DFT results

When tetragonal TiAl3(001) on orthorhombic CaTiO3(010) is calculated with r2SCAN+rVV10 (remark: this method failed a lab check: work of separation), the work per unit area to separate the interface into two free surfaces is 2.38 J/m2.